Calculated properties

1. BeRb2SiO4 (Cmc2_1, no. 36): DFT-r2SCAN magnetic moment 0.00 μB/atom
2. BiY2I2 (P-3m1, no. 164): r2SCAN+rVV10 E_f -1.36 eV per atom
3. SnClF (Pnma, no. 62): DFT-r2SCAN optical dielectric constant 3.91
4. CdNaCsO2 (I-4m2, no. 119): r2SCAN, averaged at 300 K average hole effective mass 4.74 mₑ
5. SnSr2Te3 (Immm, no. 71): DFT-r2SCAN mean atomic volume 36.2 Å³/atom
6. Co2FeCrB2 (Fmm2, no. 42): DFT-PBE magnetic moment 0.66 μB/atom
7. Mg2SbI (R-3m, no. 166): DFT-HSE06 calculated E_gap 1.66 eV
8. NbSnS2 (R-3m, no. 166): DFT-PBE E_f -0.79 eV per atom
9. BiBr3 (P2_1/c, no. 14): r2SCAN+D4 wavenumber of the lowest optical phonon at the Γ point 25 1/cm, highest phonon frequency at Γ with the non-analytical term correction 194 1/cm, minimum principal static dielectric constant εs,min 5.15
10. PtCo2CaO6 (C2/m, no. 12): DFT-r2SCAN mean atomic volume 11.8 Å³/atom
11. Al2Zr3C4 (R-3m, no. 166): r2SCAN+rVV10 density ρ 5.60 g/cm3, energy relative to competing phases 66 meV per atom, cohesive energy of the solid 6.98 eV per atom, DOS at the Fermi level 0.16 per eV per atom
12. Dy2Hg2Sn (Immm): DFT-r2SCAN density ρ 10.95 g/cm3, DOS at the Fermi level 0.676 per eV per atom
13. CoFeAs (P-62m, no. 189): DFT-r2SCAN maximum atomic magnetic moment μ_max 2.81 μ_B, Js 0.00 T, abs((N_↑ − N_↓)/(N_↑ + N_↓)) at EF 0.0 %, lowest energy among non-FM spin configurations, referenced to FM -7 meV per magnetic atom
14. PbNaF3 (R3c, no. 161): DFT-PBEsol calculated lowest direct bandgap 4.36 eV
15. AuAg (P-6m2, no. 187): DFT-r2SCAN E_f -0.05 eV per atom; vs experiment: Ag0.5Au0.5 (alloy, Fm-3m): formation enthalpy -0.95 kcal/mol (solid solution)
16. BeKSb (P6_3/mmc, no. 194): DFT-PBEsol density ρ 3.49 g/cm3